DFT results

- triclinic Fe7Sb10O18Cl8 (space group P-1, #2): r2SCAN+U+rVV10 number of 3d electrons per iron atom in filled states 6.2, occupied Fe 3d band centre relative to the VBM -3.42 eV, number of 5s electrons per antimony atom in filled states 1.6, occupied Sb 5s band centre relative to the VBM -6.99 eV, number of 5p electrons per antimony atom in filled states 1.5, occupied Sb 5p band centre relative to the VBM -4.43 eV
- orthorhombic Sr2NiRhGe2 (space group Ibam, #72): r2SCAN+rVV10 reflection dip wavelength λ_dip 480 nm, reflectance R(λ_dip) 34 %